Computed values

## aqueous Sn–N bond cleavage by HF and H3O⁺ in the Sn(OH)3-NHSn(OH)3 cluster model of an oxidized tin nitride surface, with 3 extra waters treated explicitly, 1 mol L⁻¹ preassembled etchant, metal first coordinates the incoming group
ωB97M-V/SMD//B3LYP-D4 results
remark: this method missed its lab check; includes the metal's uptake of water; the metal may hold too few waters; forms with a further bridge, which can be much lower, were left out
relative electronic energy of the pre-reactive complex (separated reactants set to zero): -215.7 kJ mol⁻¹
ΔE‡_el (separated reactants → TS1, Sn-F bond formation): -198.8 kJ mol⁻¹
electronic energy of the pre-cleavage intermediate bearing a new non-water ligand on the metal, referenced to the free reactants: -266.6 kJ mol⁻¹
electronic energy ΔE of the second TS (rupture of the Sn–N bond) measured from the separated reactants: -183.6 kJ mol⁻¹
product complex (PC) electronic energy relative to infinitely separated reactants: -263.1 kJ mol⁻¹

## aqueous Si(CH2SiH3)F2-CH2SiH3 + H2O reaction (Si–C cleavage, cluster model of SiC or SiCO), extra explicit H2O: 3, medium: pure water, mechanism: direct with no adduct
ωB97M-V/SMD//B3LYP-D4 results
remark: this method missed its lab check
relative electronic energy of the pre-reactive complex (separated reactants set to zero): -21.0 kJ mol⁻¹
electronic energy of the transition state relative to the separated reactants (Si-O forms, Si-C breaks and 4 H transfers): 122.4 kJ/mol
product complex (PC) electronic energy relative to infinitely separated reactants: -111.2 kJ mol⁻¹

## the aqueous cleavage of the Si-Si bond of Si(OH)3-SiH3 (a cluster model of silicon) by water (helped by HF), 3 further explicit waters, etchant at 1 mol/L, associative path
ωB97M-V/SMD//B3LYP-D4 results
remark: this method missed its lab check
relative electronic energy of the pre-reactive complex (separated reactants set to zero): -43.8 kJ mol⁻¹
ΔE‡_el (separated reactants → TS1, Si-O bond formation): 2.4 kJ mol⁻¹
electronic energy of INT (adduct) relative to infinitely separated reactants: -4.3 kJ mol⁻¹
electronic energy of the second transition state relative to the separated reactants (Si-Si breaks and 5 H transfers): 46.3 kJ/mol
product complex (PC) electronic energy relative to infinitely separated reactants: -145.1 kJ mol⁻¹

## cleavage of the Sn-N bond by aqueous F⁻ in the Sn(OH)3-NHSn(OH)3 cluster model of an oxidized Sn nitride surface, 3 additional explicit waters, etchant concentration 1 mol/L, via initial coordination of the entering group to the metal
ωB97M-V/SMD//B3LYP-D4 results
remark: this method missed its lab check; includes the metal's uptake of water; the metal may hold too few waters; forms with a further bridge, which can be much lower, were left out
relative electronic energy of the pre-reactive complex (separated reactants set to zero): -183.9 kJ mol⁻¹
ΔE‡_el (separated reactants → TS1, Sn-F bond formation): -173.2 kJ mol⁻¹
electronic energy of the pre-cleavage intermediate bearing a new non-water ligand on the metal, referenced to the free reactants: -222.5 kJ mol⁻¹
electronic energy ΔE of the second TS (rupture of the Sn–N bond) measured from the separated reactants: -151.7 kJ mol⁻¹
product complex (PC) electronic energy relative to infinitely separated reactants: -214.3 kJ mol⁻¹

## Si-O bond breaking by OH⁻ in the water-solvated Si(CH3)(OH)2-OSiH3 cluster model of a low-permittivity organosilicate, microsolvated by 3 extra waters, 1 mol/L etchant, associative route
ωB97M-V/SMD//B3LYP-D4 results
remark: this method missed its lab check
relative electronic energy of the pre-reactive complex (separated reactants set to zero): -79.6 kJ mol⁻¹
ΔE‡_el (separated reactants → TS1, Si-O bond formation): -27.6 kJ mol⁻¹
electronic energy of INT (adduct) relative to infinitely separated reactants: -58.3 kJ mol⁻¹
electronic energy ΔE of the second TS (rupture of the Si–O bond) measured from the separated reactants: -45.0 kJ mol⁻¹
product complex (PC) electronic energy relative to infinitely separated reactants: -84.5 kJ mol⁻¹

## wet-etch step in which aqueous HF2⁻ breaks the Si-O bond of the SiO2 cluster model Si(OH)3-OSiH3, microsolvated by 4 extra waters, 1 mol/L etchant, associative route
ωB97M-V/SMD//B3LYP-D4 results
remark: this method missed its lab check
relative electronic energy of the pre-reactive complex (separated reactants set to zero): -55.3 kJ mol⁻¹
electronic energy of TS1 (Si–F bond formation and H transfer) relative to the separated reactants: -28.3 kJ mol⁻¹
electronic energy of INT (adduct) relative to infinitely separated reactants: -48.8 kJ mol⁻¹
electronic energy of TS2 (Si-O bond cleavage and H transfer) relative to the separated reactants: -19.9 kJ mol⁻¹
product complex (PC) electronic energy relative to infinitely separated reactants: -62.8 kJ mol⁻¹

## breaking of the Si-N bond of the SiN_x model cluster SiF3-NHSiH3 by the HF/H3O⁺ pair in water, 3 extra explicit H2O, [preassociated etchant] = 1 M, associative mechanism
ωB97M-V/SMD//B3LYP-D4 results
remark: this method missed its lab check
relative electronic energy of the pre-reactive complex (separated reactants set to zero): -27.0 kJ mol⁻¹
relative electronic energy of the first intermediate (adduct, separated reactants = 0): -60.8 kJ mol⁻¹
Eel(TS2, H transfer) − Eel(separated reactants): -57.8 kJ mol⁻¹
electronic energy change on forming the second intermediate (an adduct) from the isolated reactants: -94.6 kJ mol⁻¹

## Si(OH)-Si + OH⁻ reaction in water (Si–Si cleavage, (111)-like corner of the H-capped Si10 cage), with 3 extra water molecules treated explicitly, 1 mol L⁻¹ etchant, direct pathway involving no adduct
ωB97M-V/SMD//B3LYP-D4 results
remark: this method missed its lab check
relative electronic energy of the pre-reactive complex (separated reactants set to zero): -81.9 kJ mol⁻¹
electronic energy of the first transition state relative to the separated reactants (Si-O forms, Si-Si breaks and H transfer): -3.9 kJ/mol
electronic energy of the post-cleavage intermediate (new group on the central atom) minus the sum of the electronic energies of the isolated reactants: -62.7 kJ mol⁻¹
Eel(TS2, H transfer) − Eel(separated reactants): -40.4 kJ mol⁻¹
product complex (PC) electronic energy relative to infinitely separated reactants: -144.2 kJ mol⁻¹

## wet-etch step in which aqueous OH⁻ breaks the Si-O bond of the SiO2 cluster model SiF3-OSi(OH)2F, microsolvated by 3 extra waters, 1 mol/L etchant, associative route
ωB97M-V/SMD//B3LYP-D4 results
remark: this method missed its lab check
relative electronic energy of the pre-reactive complex (separated reactants set to zero): -118.1 kJ mol⁻¹
relative electronic energy of the first intermediate (adduct, separated reactants = 0): -132.6 kJ mol⁻¹
electronic energy of the transition state involving 2 hydrogen transfers (TS2) referenced to the infinitely separated reactants: -119.4 kJ mol⁻¹
electronic energy change on forming the second intermediate (an adduct) from the isolated reactants: -183.4 kJ mol⁻¹
electronic energy of transition state 3, where the silicon–oxygen bond forms, relative to infinitely separated reactants: -154.1 kJ mol⁻¹
electronic energy of INT3 (adduct) relative to the separated reactants: -166.4 kJ mol⁻¹

## breaking of the Si–N linkage by the OH⁻ ion in water for hydrogen-rich nitride or polysilazane modeled as the SiH3-NHSiH3 cluster, microsolvated by 3 extra waters, 1 mol/L etchant, associative route
ωB97M-V/SMD//B3LYP-D4 results
remark: this method missed its lab check
relative electronic energy of the pre-reactive complex (separated reactants set to zero): -24.1 kJ mol⁻¹
ΔE‡_el (separated reactants → TS1, Si-O bond formation): -20.7 kJ mol⁻¹
electronic energy of INT (adduct) relative to infinitely separated reactants: -52.5 kJ mol⁻¹
electronic energy of TS2 (Si-N bond cleavage and H transfer) relative to the separated reactants: -13.1 kJ mol⁻¹
product complex (PC) electronic energy relative to infinitely separated reactants: -87.1 kJ mol⁻¹

## cleavage of the In–O bond by aqueous F⁻ in the InF2(H2O)-OIn(OH)2(H2O) cluster model of In2O3, 3 additional explicit waters, etchant concentration 1 mol/L, via initial coordination of the entering group to the metal
ωB97M-V/SMD//B3LYP-D4 results
remark: this method missed its lab check; includes the metal's uptake of water; the metal may hold too few waters; forms with a further bridge, which can be much lower, were left out
relative electronic energy of the pre-reactive complex (separated reactants set to zero): -141.2 kJ mol⁻¹
ΔE‡_el (separated reactants → TS1, In-F bond formation): -115.9 kJ mol⁻¹
electronic energy of the pre-cleavage intermediate bearing a new non-water ligand on the metal, referenced to the free reactants: -162.8 kJ mol⁻¹
electronic energy ΔE of the second TS (rupture of the In–O bond) measured from the separated reactants: -113.4 kJ mol⁻¹
product complex (PC) electronic energy relative to infinitely separated reactants: -113.8 kJ mol⁻¹

## attack of HF2⁻, accompanied by NH4⁺, that cleaves the Sn–O bond of Sn(OH)3-OSn(OH)3 (a molecular model of SnO2) in water, with 3 extra waters treated explicitly, 1 mol L⁻¹ preassembled etchant, metal first coordinates the incoming group
ωB97M-V/SMD//B3LYP-D4 results
remark: this method missed its lab check; includes the metal's uptake of water; the metal may hold too few waters; forms with a further bridge, which can be much lower, were left out
relative electronic energy of the pre-reactive complex (separated reactants set to zero): -127.4 kJ mol⁻¹
electronic energy of TS1 (Sn–F bond formation and H transfer) relative to the separated reactants: -117.9 kJ mol⁻¹
electronic energy of the first intermediate (bond intact, new non-water ligand on the metal) relative to the separated reactants: -191.4 kJ mol⁻¹
electronic energy of the second transition state relative to the separated reactants (Sn-F forms and 2 H transfers): -143.5 kJ/mol
electronic energy, with respect to the isolated reactants, of the second intermediate with the bond unbroken and a new group other than H2O bound to the metal centre: -224.7 kJ mol⁻¹
electronic energy of TS3 (Sn-O bond cleavage) relative to the separated reactants: -169.4 kJ mol⁻¹

## aqueous cleavage of the Si-H bond of Si(OSiH3)3-H (a cluster model of silicon's native oxide) by water, neat H₂O, associative path, 3 added explicit H₂O
ωB97M-V/SMD//B3LYP-D4 results
remark: this method missed its lab check
relative electronic energy of the pre-reactive complex (separated reactants set to zero): -27.5 kJ mol⁻¹
relative electronic energy of TS1 (Si–O formation and 2 H transfers, separated reactants taken as zero): 31.9 kJ mol⁻¹
electronic energy of INT (adduct) relative to infinitely separated reactants: 20.3 kJ mol⁻¹
electronic energy of TS2 (Si–H bond cleavage and H transfer) relative to separated reactants: 58.0 kJ mol⁻¹
product complex (PC) electronic energy relative to infinitely separated reactants: -92.7 kJ mol⁻¹

## Hf–O bond cleavage by HCl in the hafnium silicate cluster model Hf(OH)3-OSi(OH)3 in aqueous solution, with 3 extra waters treated explicitly, 1 mol L⁻¹ preassembled etchant, metal first coordinates the incoming group
ωB97M-V/SMD//B3LYP-D4 results
remark: this method missed its lab check; includes the metal's uptake of water; the metal may hold too few waters; forms with a further bridge, which can be much lower, were left out
relative electronic energy of the pre-reactive complex (separated reactants set to zero): -161.5 kJ mol⁻¹
ΔE‡_el (separated reactants → TS1, Hf-Cl bond formation): -123.6 kJ mol⁻¹
electronic energy of the first intermediate (bond intact, new non-water ligand on the metal) relative to the separated reactants: -165.5 kJ mol⁻¹
electronic energy of the transition state involving 2 hydrogen transfers (TS2) referenced to the infinitely separated reactants: -109.2 kJ mol⁻¹
electronic energy, with respect to the isolated reactants, of the second intermediate with the bond unbroken and a new group other than H2O bound to the metal centre: -126.4 kJ mol⁻¹
product complex (PC) electronic energy relative to infinitely separated reactants: -134.5 kJ mol⁻¹

## aqueous cleavage of the B-O bond of [B(OH)3-OSiH3]⁻ (a cluster model of borosilicate glass) by water (helped by H3PO4), extra explicit H2O: 3, etchant: 1 mol/L, mechanism: dissociative
ωB97M-V/SMD//B3LYP-D4 results
remark: this method missed its lab check
relative electronic energy of the pre-reactive complex (separated reactants set to zero): -84.8 kJ mol⁻¹
electronic energy of the first transition state relative to the separated reactants (B-O breaks and 2 H transfers): -52.0 kJ/mol
electronic energy of the intermediate relative to the separated reactants (with the bond broken and nothing in its place): -96.9 kJ/mol
TS2 electronic energy referenced to the free reactants (B-O bond-forming step): -64.6 kJ mol⁻¹
product complex (PC) electronic energy relative to infinitely separated reactants: -69.8 kJ mol⁻¹

## aqueous oxidation of the Si-H bond of Si(NH2)3-H (a cluster model of hydrogen-rich nitride or polysilazane) by H2O2, microsolvated by 3 additional H2O, c(etchant) = 1 mol/L, oxidation in multiple steps
ωB97M-V/SMD//B3LYP-D4 results
remark: this method missed its lab check
relative electronic energy of the pre-reactive complex (separated reactants set to zero): -44.0 kJ mol⁻¹
relative electronic energy of the first intermediate (adduct, separated reactants = 0): -84.7 kJ mol⁻¹
Eel(TS2, H transfer) − Eel(separated reactants): -56.5 kJ mol⁻¹
electronic energy change on forming the second intermediate (an adduct) from the isolated reactants: -70.4 kJ mol⁻¹
electronic energy of transition state 3, where the silicon–oxygen bond forms, relative to infinitely separated reactants: -24.1 kJ mol⁻¹
electronic energy of INT3 (adduct) relative to the separated reactants: -27.2 kJ mol⁻¹

## borosilicate glass Si-O scission by HF (aqueous, cluster model Si(OH)3-OB(OH)2), microsolvated by 3 extra waters, 1 mol/L etchant, associative route
ωB97M-V/SMD//B3LYP-D4 results
remark: this method missed its lab check
relative electronic energy of the pre-reactive complex (separated reactants set to zero): -42.0 kJ mol⁻¹
ΔE‡_el (separated reactants → TS1, Si-F bond formation): -9.4 kJ mol⁻¹
relative electronic energy of the first intermediate (adduct, separated reactants = 0): -45.9 kJ mol⁻¹
Eel(TS2, H transfer) − Eel(separated reactants): -33.2 kJ mol⁻¹
electronic energy change on forming the second intermediate (an adduct) from the isolated reactants: -39.7 kJ mol⁻¹
electronic energy of TS3 (Si-O bond cleavage) relative to the separated reactants: -36.3 kJ mol⁻¹

## the aqueous cleavage of the Ti-N bond of Ti(OH)3-NHTi(OH)3 (a cluster model of the oxidised surface of a nitride of Ti) by HF2⁻ with NH4⁺, 3 further explicit waters, etchant at 1 mol/L, its parts already together, a path on which the metal first binds the new group
ωB97M-V/SMD//B3LYP-D4 results
remark: this method missed its lab check; includes the metal's uptake of water; the metal may hold too few waters; forms with a further bridge, which can be much lower, were left out
relative electronic energy of the pre-reactive complex (separated reactants set to zero): -88.9 kJ mol⁻¹
electronic energy of TS1 (Ti–F bond formation and H transfer) relative to the separated reactants: -65.5 kJ mol⁻¹
electronic energy of the first intermediate (bond intact, new non-water ligand on the metal) relative to the separated reactants: -144.0 kJ mol⁻¹
TS2 electronic energy referenced to the free reactants (Ti-F bond-forming step): -108.2 kJ mol⁻¹
electronic energy, with respect to the isolated reactants, of the second intermediate with the bond unbroken and a new group other than H2O bound to the metal centre: -166.4 kJ mol⁻¹
electronic energy of TS3 (Ti-N bond cleavage) relative to the separated reactants: -121.0 kJ mol⁻¹

## Si-Si bond oxidation by H2O2 in water (silicon cluster model Si(SiH3)F2-SiH3), microsolvated by 3 additional H2O, c(etchant) = 1 mol/L, oxidation in multiple steps
ωB97M-V/SMD//B3LYP-D4 results
remark: this method missed its lab check
relative electronic energy of the pre-reactive complex (separated reactants set to zero): -33.5 kJ mol⁻¹
electronic energy of TS1 (Si–O bond formation and H transfer) relative to the separated reactants: -16.4 kJ mol⁻¹
electronic energy of INT (adduct) relative to infinitely separated reactants: -21.3 kJ mol⁻¹
electronic energy of the second transition state relative to the separated reactants (Si-O forms, Si-Si breaks, O-O breaks and H transfer): 5.0 kJ/mol
product complex (PC) electronic energy relative to infinitely separated reactants: -588.0 kJ mol⁻¹

## breaking of the In-O bond in [In(OH)3-OSi(OH)3]⁻ (a model cluster for indium silicate) by H3PO4 in aqueous solution, 3 additional explicit waters, etchant concentration 1 mol/L, via initial coordination of the entering group to the metal
ωB97M-V/SMD//B3LYP-D4 results
remark: this method missed its lab check; includes the metal's uptake of water; the metal may hold too few waters; forms with a further bridge, which can be much lower, were left out
relative electronic energy of the pre-reactive complex (separated reactants set to zero): -141.9 kJ mol⁻¹
electronic energy of the first intermediate (bond intact, new non-water ligand on the metal) relative to the separated reactants: -165.2 kJ mol⁻¹
Eel(TS2, H transfer) − Eel(separated reactants): -131.4 kJ mol⁻¹
electronic energy, with respect to the isolated reactants, of the second intermediate with the bond unbroken and a new group other than H2O bound to the metal centre: -140.4 kJ mol⁻¹
electronic energy of TS3 (In-O bond cleavage) relative to the separated reactants: -122.5 kJ mol⁻¹
product complex (PC) electronic energy relative to infinitely separated reactants: -136.9 kJ mol⁻¹

## the aqueous cleavage of the Si-N bond of SiH3-NHSiH3 (a cluster model of hydrogen-rich nitride or polysilazane) by HF with H3O⁺, 3 further explicit waters, etchant at 1 mol/L, its parts already together, associative path
ωB97M-V/SMD//B3LYP-D4 results
remark: this method missed its lab check
relative electronic energy of the pre-reactive complex (separated reactants set to zero): -37.8 kJ mol⁻¹
electronic energy of TS1 (Si–F bond formation and H transfer) relative to the separated reactants: -38.0 kJ mol⁻¹
electronic energy of INT (adduct) relative to infinitely separated reactants: -94.2 kJ mol⁻¹
electronic energy ΔE of the second TS (rupture of the Si–N bond) measured from the separated reactants: -72.6 kJ mol⁻¹
product complex (PC) electronic energy relative to infinitely separated reactants: -114.0 kJ mol⁻¹

## Si–N bond cleavage in Si(NHSiH3)2(OH)-NHSiH3 (a silicon nitride cluster model) by OH⁻ with N(CH3)4⁺ in aqueous solution, 3 extra explicit H2O, [preassociated etchant] = 1 M, associative mechanism
ωB97M-V/SMD//B3LYP-D4 results
remark: this method missed its lab check
relative electronic energy of the pre-reactive complex (separated reactants set to zero): -81.7 kJ mol⁻¹
ΔE‡_el (separated reactants → TS1, Si-O bond formation): -34.2 kJ mol⁻¹
relative electronic energy of the first intermediate (adduct, separated reactants = 0): -70.8 kJ mol⁻¹
Eel(TS2, H transfer) − Eel(separated reactants): -37.8 kJ mol⁻¹
electronic energy change on forming the second intermediate (an adduct) from the isolated reactants: -47.7 kJ mol⁻¹
electronic energy of TS3 (Si-N bond cleavage) relative to the separated reactants: -38.4 kJ mol⁻¹

## aqueous-phase Al–O bond breaking by the OH⁻ anion in aluminum silicate modeled by the Al(OH)2(H2O)-OSi(OH)3 cluster, 3 further explicit waters, etchant at 1 mol/L
ωB97M-V/SMD//B3LYP-D4 results
remark: this method missed its lab check; includes the metal's uptake of water; the metal may hold too few waters; forms with a further bridge, which can be much lower, were left out
relative electronic energy of the pre-reactive complex (separated reactants set to zero): -165.4 kJ mol⁻¹
product complex (PC) electronic energy relative to infinitely separated reactants: -140.6 kJ mol⁻¹

## the aqueous cleavage of the Si-N bond of Si(CH3)(NH2)2-NHSiH3 (a cluster model of SiCN) by OH⁻, 3 further explicit waters, etchant at 1 mol/L, associative path
ωB97M-V/SMD//B3LYP-D4 results
remark: this method missed its lab check
relative electronic energy of the pre-reactive complex (separated reactants set to zero): -37.3 kJ mol⁻¹
ΔE‡_el (separated reactants → TS1, Si-O bond formation): -6.7 kJ mol⁻¹
electronic energy of INT (adduct) relative to infinitely separated reactants: -33.5 kJ mol⁻¹
electronic energy of TS2 (Si-N bond cleavage and H transfer) relative to the separated reactants: 0.6 kJ mol⁻¹
product complex (PC) electronic energy relative to infinitely separated reactants: -86.6 kJ mol⁻¹